{"formula": "InGa5N5Sb", "sg": "P3m1", "case": "neutral point defect F_i, 36-atom supercell, elemental reference states", "xc": "r²SCAN", "E_form [eV]": -3.90}
{"formula": "Si5C3", "sg": "P3m1", "case": "neutral point defect C_i, Si-rich limit, 32-atom supercell", "xc": "rMS-RPBEl", "remark": "doubtful: it includes the strain energy of another functional's geometry", "E_form [eV]": 1.66}
{"formula": "Hf2TiNi4Si4 (hafnium titanium nickel silicide)", "sg": "Immm", "case": "neutral point defect Si_Ni, 33-atom supercell, elemental reference states", "xc": "PBEsol", "E_form [eV]": 1.59}
{"formula": "Ca3HfPd4 intermetallic", "sg": "P4/mmm", "case": "neutral point defect C_i, 32-atom supercell, elemental reference states", "xc": "LAK", "remark": "doubtful: it includes the strain energy of another functional's geometry", "E_form [eV]": 0.34}